First-principles data

At the PBEsol level, a (10-10)-oriented surface of VCu2 [P6/mmm, No. 191] (14.3 Å film) shows an electron work function of 5.1 eV.
At the BEEF-vdW level, a Sb substitutional on Se in ordered Cd0.25Hg0.75Se0.25Te0.75 [R3m, No. 160] (1 in 4) (remark: doubtful: it includes the strain energy of another functional's geometry) shows a substitutional energy of 1.1 eV.
At the PBEsol level, a N substitutional on C in Mn2ZnC [P6_3/mmc, No. 194] (12.5% N) shows a DOS within ~0.4 eV of EF of 0.648 states/eV per atom, a spin polarisation near the Fermi level of 2.88 %, a total magnetization of the cell of 30.28 Bohr magnetons and a highest spin magnetic moment among all atomic sites of 1.896 Bohr magnetons.
According to PBEsol+D3(BJ), a (10-10)-oriented surface of Be3ZnCd2Se3Te3 [P31m, No. 157] (18.3 Å film) (remark: doubtful: it includes the strain energy of another functional's geometry) has an E_surf of 0.7 J m⁻².